According to GGA-PBEsol, the (0001) surface of Ru4Co (R-3m) (10.6 Å film) has a work function of 5.00 eV.
At the TASK level, the hexagonal CsPo (11-20) surface (P63/mmc) (12.4 Å film) (remark: doubtful) shows a work function of 2.67 eV.
At the GGA-PBEsol level, the (010) surface of Ta2Se3 (P21/m) (10.1 Å film) (remark: doubtful: this method may have relaxed the cell to another structure than the given one) shows a work function of 4.62 eV.
At the r²SCAN level, the tetragonal SrRuAgP (100) surface (P4/nmm) (6.0 Å film) shows a work function of 3.71 eV.
According to HSE, the tetragonal TaRu3Al2 (110) surface (P4/mmm) (6.5 Å film) has a work function of 4.73 eV.
At the GGA-PBEsol level, the monoclinic TiWO3 (100) surface (C2/m) (10.4 Å film) shows a work function of 4.21 eV.
At the r²SCAN level, the cubic VMnRuCo (110) surface (F-43m) (4.1 Å film) (remark: doubtful) shows a work function of 4.39 eV.
At the HSE level, the tetragonal Hf4NbN4 (001) surface (I4/m) (6.8 Å film) shows a work function of 2.96 eV.